First-principles data

We ran DFT-HSE06 on Pd at the Ga position in GaAs (charge -1, spin 1, about C3v symmetry, nucleus: As with 3 Ga at 2.42 to 2.45 Å and 1 Pd at 2.44 Å, 2.44 Å from the atom with the most spin, mean of 3 alike) (remark: the ground state is unsure; sensitive to the k-mesh; the isotropic part lacks core polarization; in a test radical the isotropic part was over 25% off the all-electron value) and found that its A_iso(⁷⁵As) is 151 MHz and its axial hyperfine interaction parameter b for ⁷⁵As (where A∥ = a + 2b) is 33.3 MHz.